Calculated properties

r²SCAN+rVV10//rev-vdW-DF2 predicts that the reaction Rh(acac)(CO)2(g) + 3 O2(g) → Rh(s) + 3 CO2(g) + 4 CO(g) + 7/2 H2(g) (acac: acetylacetonate) (remark: this method missed its lab check, putting depositions too far uphill) has an electronic reaction energy of -6.63 eV, a reaction free energy with each gas at 1 bar (200 °C) of -11.56 eV, a reaction free energy with each gas at 1 bar (300 °C) of -12.42 eV and a reaction free energy with each gas at 1 bar (400 °C) of -13.28 eV.
optB88-vdW//rev-vdW-DF2 gives the reaction Ru(tmm)(CO)3(g) + 11 O3(g) → Ru(s) + 7 CO2(g) + 3 H2(g) + 11 O2(g) (tmm: trimethylenemethane) (remark: this method missed its lab check, putting depositions too far uphill) an electronic reaction energy of -38.07 eV, a reaction free energy with each gas at 1 bar (200 °C) of -44.00 eV, a reaction free energy with each gas at 1 bar (300 °C) of -45.17 eV and a reaction free energy with each gas at 1 bar (400 °C) of -46.33 eV.
RPBE//rev-vdW-DF2 predicts that the reaction Ni(tmeda)Cl2(g) + 6 SiH3Cl(g) → NiSi2(s) + tmeda(g) + 4 SiCl2(g) + 9 H2(g) (tmeda: tetramethylethylenediamine) (remark: this method missed its lab check, putting depositions too far uphill) has an electronic reaction energy of 3.13 eV, a reaction free energy with each gas at 1 bar (200 °C) of -1.69 eV, a reaction free energy with each gas at 1 bar (300 °C) of -2.57 eV and a reaction free energy with each gas at 1 bar (400 °C) of -3.46 eV.
RPBE//rev-vdW-DF2 predicts that the reaction MoCp(CO)2(NO)(g) + 3/2 O2(g) → Mo(s) + HCN(g) + 6 CO(g) + 2 H2(g) (remark: this method missed its lab check, putting depositions too far uphill) has an electronic reaction energy of -0.06 eV, a reaction free energy with each gas at 1 bar (200 °C) of -5.38 eV, a reaction free energy with each gas at 1 bar (300 °C) of -6.34 eV and a reaction free energy with each gas at 1 bar (400 °C) of -7.29 eV.
rev-vdW-DF2 gives the reaction Ru(CH2CHCH2)2(cod)(g) → Ru(s) + 17/2 C(s) + 11/2 CH4(g) (cod: 1,5-cyclooctadiene) (remark: this method missed its lab check, putting depositions too far uphill) an electronic reaction energy of -6.22 eV, a reaction free energy with each gas at 1 bar (200 °C) of -9.61 eV, a reaction free energy with each gas at 1 bar (300 °C) of -10.24 eV and a reaction free energy with each gas at 1 bar (400 °C) of -10.86 eV.
RPBE//rev-vdW-DF2 gives the reaction RuCp2(g) + 1/2 [Al(N(CH3)2)3]2(g) → RuAl(s) + 2 CpH(g) + 3 CH3NCH2(g) + 1/2 H2(g) (remark: this method missed its lab check, putting depositions too far uphill) an electronic reaction energy of 2.66 eV, a reaction free energy with each gas at 1 bar (200 °C) of -1.06 eV, a reaction free energy with each gas at 1 bar (300 °C) of -1.75 eV and a reaction free energy with each gas at 1 bar (400 °C) of -2.43 eV.
rev-vdW-DF2 predicts that the reaction Ir(C2H4)2Cp(g) + 9 HCOOH(g) → Ir(s) + 18 CO(g) + 31/2 H2(g) (remark: this method missed its lab check, putting depositions too far uphill) has an electronic reaction energy of 21.03 eV, a reaction free energy with each gas at 1 bar (200 °C) of 1.66 eV, a reaction free energy with each gas at 1 bar (300 °C) of -1.56 eV and a reaction free energy with each gas at 1 bar (400 °C) of -4.80 eV.
optB88-vdW//rev-vdW-DF2 gives the reaction 3 Mo(PF3)6(g) + 2 SiHCl3(g) → Mo3Si(s) + SiCl4(g) + 18 PF3(g) + 2 HCl(g) (remark: this method missed its lab check, putting depositions too far uphill) an electronic reaction energy of 10.01 eV, a reaction free energy with each gas at 1 bar (200 °C) of -3.70 eV, a reaction free energy with each gas at 1 bar (300 °C) of -6.28 eV and a reaction free energy with each gas at 1 bar (400 °C) of -8.81 eV.
r²SCAN+rVV10//rev-vdW-DF2 predicts that the reaction Cu(hfac)(vtms)(g) + 3 Al(C2H5)3(g) → CuAl2(s) + Al(C2H5)2(hfac)(g) + vtms(g) + 7 C2H4(g) + 7/2 H2(g) (hfac: hexafluoroacetylacetonate, vtms: vinyltrimethylsilane, SiC5H12) (remark: this method missed its lab check, putting depositions too far uphill) has an electronic reaction energy of 4.37 eV, a reaction free energy with each gas at 1 bar (200 °C) of -1.82 eV, a reaction free energy with each gas at 1 bar (300 °C) of -2.90 eV and a reaction free energy with each gas at 1 bar (400 °C) of -3.98 eV.
r²SCAN+rVV10//rev-vdW-DF2 predicts that the reaction CoCp(CO)2(g) + 3 SiH2Cl2(g) → CoSi2(s) + SiCl2(g) + 5/2 C2H2(g) + 2 CO(g) + H2(g) + 4 HCl(g) (remark: this method missed its lab check, putting depositions too far uphill) has an electronic reaction energy of 10.65 eV, a reaction free energy with each gas at 1 bar (200 °C) of 5.79 eV, a reaction free energy with each gas at 1 bar (300 °C) of 4.88 eV and a reaction free energy with each gas at 1 bar (400 °C) of 3.97 eV.
optB88-vdW//rev-vdW-DF2 gives the reaction 3/4 WSi2(s) + WO2Cl2(g) → SiO2(s) + 7/4 W(s) + 1/2 SiCl4(g) (remark: this method missed its lab check, putting depositions too far uphill) an electronic reaction energy of -4.10 eV, a reaction free energy with each gas at 1 bar (200 °C) of -3.38 eV, a reaction free energy with each gas at 1 bar (300 °C) of -3.25 eV and a reaction free energy with each gas at 1 bar (400 °C) of -3.11 eV.
r²SCAN+rVV10//rev-vdW-DF2 predicts that the reaction Co(CO)3(NO)(g) + SiHCl3(g) + 7/2 H2(g) → CoSi(s) + 3 CO(g) + 3 HCl(g) + NH3(g) + H2O(g) (remark: this method missed its lab check, putting depositions too far uphill) has an electronic reaction energy of 0.50 eV, a reaction free energy with each gas at 1 bar (200 °C) of -1.02 eV, a reaction free energy with each gas at 1 bar (300 °C) of -1.39 eV and a reaction free energy with each gas at 1 bar (400 °C) of -1.75 eV.